Computed values

Within hybrid DFT (HSE06), the (11-20) surface of Ta2BP in P63/mmc (6.6 Å film) is found to have a DOS near EF (about ±0.2 eV) of 0.371 states/eV per atom.
A (100)-oriented surface of Ge₂Pd₇Sc in I4/mmm, No. 139 (4.0 Å thick film) was studied in DFT (PBEsol), where its surface energy σ equals 1.63 J/m².
Within SevenNet-0 (machine-learned potential), substitutional As on the N site in Ba₃N₂O₁₂Si₆ in P3̄, No. 147 (1 of 4 replaced) is found to have a substitution energy E_sub of 6.17 eV.
Within TM, a slab model of the (001) surface of Al₄NiSc₂Si₂ (approximately 9 Å thick, indexed in the unit cell of the ordered structure) is found to have a DOS near EF (about ±0.2 eV) of 0.643 states/eV per atom.
A (100)-oriented surface of Ag₂BaBi₂ in P4/nmm, No. 129 (7.4 Å thick film) was studied in DFT (r2SCAN), where its vacuum work function equals 3.99 eV.
Within HSEsol, the neutral Rb vacancy in MnRb₂Se₂ in Ibam, No. 72 (supercell size: 30 atoms) (remark: not the ground state) is found to have a computed largest energy gap near the Fermi level of 2.153 eV, a computed occupied-unoccupied gap of 0.057 eV, a total magnetization of the cell of 29 μB and a maximum spin magnetic moment on a single atom of 4.504 μB.
Substitutional Cr on the vanadium site in tetragonal scheelite bismuth vanadate (1 of 4 replaced) was studied in hybrid DFT (HSE06) (remark: doubtful: the cell isn't fully relaxed), where its substitution energy E_sub equals 3.24 eV.
Within DFT (r2SCAN), Y₂Zn₃Zr in P3̄m1, No. 164 is found to have a DOS near EF (about ±0.4 eV) of 0.851 states/eV per atom.
Al substituting for Pt in Fe6PtNi2 in C2/m (1 in 4) was studied in DFT (PBEsol) (remark: doubtful: the cells may differ in a second way, such as a distortion that only some of them made, so their differences needn't come from the stated change), where its DOS near EF (about ±0.4 eV) equals 0.947 states/eV per atom, its DOS spin polarization near EF equals -29.58 %, its total magnetization of the cell equals 66.27 μB and its maximum spin magnetic moment on a single atom equals 2.614 μB.
A (100)-oriented surface of MoPt₂ in Immm, No. 71 (5.5 Å thick film) was studied in HSEsol+SOC (remark: doubtful: it includes the strain energy of another functional's geometry), where its surface energy σ equals 2.55 J/m².
Within hybrid DFT (HSE06), substitutional Au on the Ru site in CaGa₃Ru₂ in Cmcm, No. 63 (1 of 8 replaced) is found to have a substitution energy E_sub of 0.00 eV.
The neutral Pt vacancy (site 3 of 3) in Ga₃La₂Pt₄Si in C222, No. 21 (30-atom simulation cell, with respect to the elemental phases) was studied in SCAN+rVV10 (remark: doubtful: it includes the strain energy of another functional's geometry), where its ΔEf equals 3.60 eV.
Mg₃Pd₄Ta in P4/mmm, No. 123 was studied in mTASK, where its DOS near EF (about ±0.4 eV) equals 0.373 states/eV per atom.
Within hybrid DFT (HSE06), a neutral In vacancy (site 2 of 2) in Sc2In3GaN6 in C2/m (36-atom cell, from the pure elements) (remark: doubtful: it includes the strain energy of another functional's geometry) is found to have a ΔEf of 5.02 eV.
Within PET-OMat-S (machine-learned potential), AsIn₂Pd₃ in Cmc2₁, No. 36 is found to have a volume per atom of 19.4 Å^3/atom.
Within PET-OMat-S (machine-learned potential), Cd5S3Te2 in Imm2 (remark: without LO-TO splitting) is found to have a highest optical phonon frequency at Γ of 273 cm^-1.
Within DFT (r2SCAN), Se substituting for Te (next to 3 Pb and 3 Sn) in Pb3SnTe4 in R-3m (1 in 16) is found to have a substitution energy E_sub of -0.22 eV.
Within DFT (r2SCAN), a neutral Cs self-interstitial in Br₆Cs₂Po in Fm3̄m, No. 225 (supercell size: 36 atoms) is found to have a largest host-atom relaxation distance of 0.795 Å.
A (010) film of CdGeN2 (about 14 Å thick (on the ordered crystal's own axes), with Zn for the outermost Cd) was studied in DFT (PBEsol), where its ionization energy equals 6.16 eV.
AsGa₄P₂Sb in Pm, No. 6 was studied in DFT (LDA), where its E_f equals -0.26 eV/atom.
Within hybrid DFT (HSE06), a (100)-oriented surface of GaNb₆Pt in I4/mmm, No. 139 (4.8 Å thick film) (remark: doubtful: it includes the strain energy of another functional's geometry) is found to have a surface energy σ of 2.13 J/m².
Within hybrid DFT (HSE06), a (010)-oriented surface of Al₂Ga₃NP₄ in Cm, No. 8 (5.6 Å thick film) is found to have an average nearest-neighbour interatomic distance of 2.152 Å, a film thickness t from the outermost nuclear positions of 4.296 Å and a minimum atomic pair distance r_min of 1.801 Å.
Within optB88-vdW, substitutional Cr on the Ge site in thortveitite-type scandium pyrogermanate (1 of 6 replaced) is found to have a computed occupied-unoccupied gap of 1.227 eV.
A (101̄0)-oriented surface of B₆ScV₂ in P6/mmm, No. 191 (13.6 Å thick film) was studied in HSEsol, where its DOS near EF (about ±0.2 eV) equals 0.181 states/eV per atom.